DFT results

crystal & system & method & remark & result \\
\hline
bare ruthenium(0001) & reaction Ru(tmm)(CO)3 → C7H5O3Ru* + H* (by C-H scission; Ru(tmm)(CO)3 = tricarbonyl(trimethylenemethane)ruthenium) at a full inhibitor layer of acetylacetone (enol) (bound by Hacac → C5H7O2* + ½ H2; 2.5 per nm²), less one molecule per cell,, 1.57 nm² cell & r²SCAN+rVV10 & not checked against measurements & adsorbed-product state energy with respect to the isolated reactants -2.79 eV \\
MoN(PF$_{3}$)$_{2}$* dissociation to Mo(PF$_{3}$)$_{2}$* and N* on β-Mo$_{2}$N(001) (Mo/N termination) & - & optB88-vdW//rev-vdW-DF2 & this method puts whole depositions too far uphill & ΔE of reaction with adsorbates at infinite separation -0.35 eV \\
bare molybdenum(110) & reaction PhSH → S* + C6H5* + H* (in which further bonds part too; PhSH = benzenethiol), 1.12 nm² cell & rev-vdW-DF2//r²SCAN+rVV10 & not checked against measurements; other bonds change too & adsorbed-product state energy with respect to the isolated reactants -5.97 eV \\
bare tungsten(110) & reaction MoCl5 → MoCl4* + Cl*, 1.13 nm² cell & optB88-vdW//r²SCAN+rVV10 & not checked against measurements & adsorbed-product state energy with respect to the isolated reactants -6.12 eV \\
amorphous SiO$_{2}$ surface bearing 4.1 OH groups per nm² & reaction O-H* + RuCpEt(CO)2 → O-RuEt(CO)2* + CpH (RuCpEt(CO)2 = dicarbonyl(cyclopentadienyl)(ethyl)ruthenium) at a full inhibitor layer of (dimethylamino)trimethylsilane (bound by SiMe3(NMe2) + H* → SiC3H9* + C2H7N; 2.8 per nm²), 1.45 nm² cell & ωB97M-V//r²SCAN+rVV10 & not checked against measurements; one patch of a glass that a learned potential made; the slab has a lower form & adsorbed-product state energy with respect to the isolated reactants 1.90 eV \\
fragmentation of surface-bound SiBr$_{3}$CH$_{3}$ into surface-bound SiBr$_{3}$ and CH$_{3}$ on the silicon-terminated (10-11) face of MoSi$_{2}$ in its hexagonal form & - & optB88-vdW//rev-vdW-DF2 & not checked against measurements; the surface itself rearranges & ΔE of reaction with adsorbates at infinite separation -0.32 eV \\
rebonded SB-stepped Si(001)-2×1 surface (otherwise bare) & reaction CH3* + H* → CH4(g) (recombinative desorption) at the two atoms of the upper terrace's last dimer (Si-CH3 and Ge-H), 4.73 nm² cell & HSE06-D3(BJ)//r²SCAN+rVV10 & not checked against measurements; a structure isn't fully relaxed; its electronic state is in doubt; other bonds change too; the steps were kept buckled, though a level form with spins is lower in some methods & energy of reaction to the separated products 1.36 eV; energy cost of desorbing the gaseous product from the surface 0.00 eV \\
bare iridium(111) & reaction SiMe3(NMe2) → C5H14NSi* + H* (by C-H scission; SiMe3(NMe2) = (dimethylamino)trimethylsilane), 1.02 nm² cell & RPBE//r²SCAN+rVV10 & not checked against measurements & reaction energy with the products still adsorbed and the surface annealed, referenced to the separated reactants 0.57 eV \\
the reaction Al(N(CH3)2)3I* → Al(N(CH3)2)3* + I* on Al/Sc-terminated Al3Sc(111) & - & r²SCAN+rVV10//rev-vdW-DF2 & this method puts whole depositions too far uphill & ΔE of reaction with adsorbates at infinite separation -0.31 eV \\
cyclo[CH$_{2}$CHCHCHCHCH]* decomposition to C$_{6}$H$_{6}$* and adsorbed atomic hydrogen on the (211) surface of rhodium & - & rev-vdW-DF2 & not checked against measurements & ΔE of reaction with adsorbates at infinite separation -0.60 eV \\
rebonded SB-stepped Si(001)-2×1 surface (otherwise bare) & reaction H* + H* → H2(g) (recombinative desorption) at two neighbouring rebonded atoms at a step's foot (Si-H and Si-H), 4.73 nm² cell & rev-vdW-DF2//r²SCAN+rVV10 & not checked against measurements; a structure isn't fully relaxed; its electronic state is in doubt; other bonds change too; the steps were kept buckled, though a level form with spins is lower in some methods & energy of reaction to the separated products 1.99 eV \\